Computed values

Within DFT-HSE06, Ni<sub>8</sub>SnGe [C2/m, monoclinic] is found to have a theoretical E<sub>g</sub> of 0.0 eV. Within r²SCAN+D3(BJ), HgSe (mercury selenide) [Pnma, orthorhombic] (-2.25% biaxial strain in the (100) plane, other dimensions held) is found to have a mean in-plane normal stress in the tension-positive convention of -1.913 GPa. CuAl<sub>3</sub>P<sub>2</sub>S<sub>2</sub> [P-4m2, tetragonal] was studied in DFT-HSE06, where its formation energy from the elements equals -0.8 eV/atom. Within DFT-PBEsol, CaHfSb2 [R3m] is found to have a Θ<sub>D</sub> (elastic) of 217.0 K. Within DFT-PBEsol, CaTiPt<sub>2</sub>Sn [I-4m2, tetragonal] is found to have an electronic DOS in a window of about ±0.2 eV centered on the Fermi energy of 0.747 states/eV per atom, a G<sub>Hill</sub> of 27.78 GPa, a Hill Young's modulus E<sub>H</sub> of 77.33 GPa, a c<sub>11</sub> of 132.9 GPa, a c<sub>12</sub> of 99.80 GPa and a c<sub>13</sub> of 108.4 GPa. PtAlGe [F-43m, cubic] was studied in DFT-HSE06, where its c<sub>44</sub> equals 41.41 GPa, its Poisson's ratio (Hill) equals 0.387, its longitudinal wave speed c<sub>L</sub> in a polycrystal equals 4.350 km s⁻¹, its polycrystalline shear wave velocity equals 1.867 km s⁻¹ and its Θ<sub>D</sub> (elastic) equals 242.9 K. W<sub>2</sub>TiMoTe<sub>8</sub> [Pmm2, orthorhombic] was studied in DFT-r2SCAN, where its theoretical E<sub>g</sub> equals 0.0 eV. Within TPSSh, InAl<sub>2</sub>P<sub>2</sub>As [Cm, monoclinic] is found to have a theoretical E<sub>g</sub> of 2.1 eV. Within DFT-PBEsol, ZrNbAl<sub>2</sub>Ga<sub>2</sub> [Imm2, orthorhombic] is found to have a bulk modulus B<sub>0</sub> of 136 GPa. Within DFT-PBEsol, MgSc<sub>3</sub>Ag<sub>2</sub> [P4/mmm, tetragonal] is found to have a volume of 20 Å^3/atom. Within r²SCAN+D3(BJ), Rb<sub>2</sub>Na<sub>2</sub>MgZn<sub>3</sub>As<sub>4</sub> [Fmm2, orthorhombic] (at 1.5 GPa) is found to have a volume of 23 Å^3/atom. Within DFT-HSE06, rutile molybdenum dioxide [P4<sub>2</sub>/mnm, tetragonal] is found to have a lowest optical phonon frequency at Γ (imaginary shown as negative) of 171.9 cm^-1.